Computed values

PaCu4Si3 (space group P4/mmm)
functional: r²SCAN
principal EFG component Vzz at the Cu site: -1.66 ×10²¹ V/m²
Cu-site field-gradient asymmetry parameter: 0.44
Cu quadrupolar coupling constant CQ (absolute value): 8.84 MHz
highest NQR transition frequency for Cu: 4.56 MHz